Simulation summary

* NbSe2Cl2 in P-1, sheet, 2 layers: HSE06+D3 theoretical minimum vertical band gap 2.074 eV
* CoRaN₃ in C2/m, #12: DFT-HSE06 theoretical minimum vertical band gap 0.752 eV